Compound  Symmetry  System  Method  Remark  Magnetization M [μB/atom]
intermetallic CrCu₈  I4/mmm, No. 139  (1 0 0)-oriented surface, 7.6 Å thick layer  HSE06  -  0.48
intermetallic CoNi₃Cu₂  P3m1, No. 156  (11-20)-oriented surface, 4.9 Å thick layer  HISS  -  0.83
silver lead manganese chloride Ag₂PbMnCl₆  R-3, No. 148  -  HSE06  -  0.50
vanadium niobium oxide VNbO₄  I4₁/a, No. 88  (0 0 1)-oriented surface, 12.6 Å thick layer  r2SCAN+D3(BJ)-ATM  -  0.33
VSn2  P6422  (0001) surface, 9.7 Å film  HSE06  -  0.80
NaCl-type CeSb  -  (0 0 1)-oriented surface, 9.4 Å thick layer  PBEsol+SOC  -  0.38
W₂Cr₄GeSi  P4/mmm, No. 123  -  r2SCAN  -  0.52
V2MoMn  Fm-3m  (110) surface, 6.2 Å film  optB86b-vdW  -  0.16
potassium palladium cobalt sulfide K₂Pd₂CoS₄  Fmmm, No. 69  (1 1 0)-oriented surface, 5.3 Å thick layer  PBEsol+SOC  -  0.26
CuMoO₄-III  -  (0 1 0)-oriented surface, 4.8 Å thick layer  HSE06  not the ground state; doubtful: two programs disagree under PBEsol  0.17
sodium ruthenium lead oxide NaRuPb₂O₆  P2₁/c, No. 14  (0 0 1)-oriented surface, 8.1 Å thick layer  PBEsol  doubtful: the cells may differ in a second way, such as a distortion that only some of them made, so their differences needn't come from the stated change  0.10
intermetallic Co₂Pd₆Ni  Fmmm, No. 69  (1 0 0)-oriented surface, 5.7 Å thick layer  r2SCAN  -  0.78
intermetallic Pt₅Ni₄  C2/m, No. 12  (0 0 1)-oriented surface, 7.6 Å thick layer  mBEEF  -  0.59
intermetallic FeZn₃  I4/mmm, No. 139  -  r2SCAN  -  0.56
Fe4CoAl2  R-3m  (0001) surface, 11.5 Å film  HSE06  -  1.77
intermetallic Fe₅Pt₄Pd  P2/m, No. 10  -  PBEsol  -  1.60
cobalt chromium arsenide CoCrAs₂  Pmn2₁, No. 31  -  HSE06  -  0.88
intermetallic DyCd₂  P6/mmm, No. 191  -  r2SCAN  -  1.56
lanthanum iron silicide LaFe₂Si  R3m, No. 160  (11-20)-oriented surface, 3.9 Å thick layer  PBEsol  -  0.77
potassium praseodymium telluride KPrTe₄  P4/nbm, No. 125  (1 0 0)-oriented surface, 10.2 Å thick layer  GAM  -  0.34
intermetallic FeIr₂Pd  R3m, No. 160  (11-20)-oriented surface, 6.7 Å thick layer  HSE06  -  0.84
ZrNb4Mn5  P4/mmm  (101) surface, 11.9 Å film  HSE12s  -  0.57
intermetallic Co₂Pt₂NiAl  -  slab model of the (110) surface, ~8 Å thick, outermost Al replaced by Cu  PBEsol  -  0.69
intermetallic FeCo₅Zn₂  I4/mmm, No. 139  (1 0 0)-oriented surface, 9.8 Å thick layer  MS1  -  1.37